compound  symmetry  system  functional  remark  formation energy E_f [eV]
CN3Ti2Zr2  R3m, no. 160  neutral Zr-on-Ti antisite defect (next to 3 C and 3 N), 32-site supercell, all Δμ = 0 relative to the elemental phases  SevenNet-l3i5 (machine-learned potential)  -  0.22
4H-Ge  P6_3/mmc, no. 194  neutral single vacancy (site 1 of 2), 32-site supercell, all Δμ = 0 relative to the elemental phases  Tersoff (force field)  -  3.62
B1 PSc  -  neutral O interstitial, 32-atom supercell, P-rich conditions  DFT (PBE)  doubtful: it includes the strain energy of another functional's geometry  -1.14
ordered Ga0.8Al0.2As  R3m, no. 160  neutral As vacancy (site 4 of 5), 40-site supercell, all Δμ = 0 relative to the elemental phases  r2SCAN+D3(BJ)  doubtful: it includes the strain energy of another functional's geometry  4.30